Calculated properties

1. BaCa2LaCu [P4/mmm]: MS-B86bl computed band gap 0.00 eV